Calculated properties

[LDA] Si5GeP8 [Pm] (remark: doubtful: it includes the strain energy of another functional's geometry): E_form = 0.03 eV atom⁻¹
[PET-OMat-S (machine-learned potential)] GaInZr2N4 [Cmmm]: E_form = -0.69 eV atom⁻¹
[MACE-MPA-0 (machine-learned potential)] filled skutterudite LaFe4Sb12: E_form = -0.23 eV atom⁻¹
[LDA] MgZnO2 [P-4m2]: E_form = -2.18 eV atom⁻¹
[SevenNet-0 (machine-learned potential)] Mg2HgSeTe2 [P3m1]: E_form = -0.72 eV atom⁻¹
[r2SCAN] t-zirconia: E_form = -3.72 eV atom⁻¹ [experiment: ZrO2 (phase not stated): formation enthalpy = -1100 kJ/mol, or -3.8 eV/atom (298 K)]
[PBE] Ba3ZrTi2S9 [P4mm] (remark: doubtful: it includes the strain energy of another functional's geometry): E_form = -1.68 eV atom⁻¹
[r2SCAN] ZrTi2TaSi8 [Pmm2]: E_form = -0.49 eV atom⁻¹
[PBE] Sn2S2SeTe [P3m1] (remark: doubtful: it includes the strain energy of another functional's geometry): E_form = -0.21 eV atom⁻¹
[RPBE] YAl3N4 [Cmmm] (remark: doubtful: it includes the strain energy of another functional's geometry): E_form = -0.91 eV atom⁻¹
[PBE] Sc2O2S (scandium oxysulfide) [I4/mmm]: E_form = -2.88 eV atom⁻¹ [experiment: Sc2O2S (hexagonal, P63/mmc): formation enthalpy = -1828 kJ/mol, or -3.789 eV/atom (298 K)]
[PBE] Fe4Co3Pd [P4/mmm] (remark: doubtful: it includes the strain energy of another functional's geometry): E_form = -0.03 eV atom⁻¹
[revPBE] corundum-type gallium oxide (remark: doubtful: it includes the strain energy of another functional's geometry): E_form = -1.62 eV atom⁻¹ [experiment: Ga2O3 (β, monoclinic, C2/m): formation enthalpy = -1089.1 kJ/mol]
[LDA] SbInSe2Te [R3m] (remark: doubtful: it includes the strain energy of another functional's geometry): E_form = -0.27 eV atom⁻¹
[LDA] Ge2Sb2Se5 [Cm]: E_form = -0.22 eV atom⁻¹
[PBE] TiNb3Co8 [P-4m2]: E_form = -0.20 eV atom⁻¹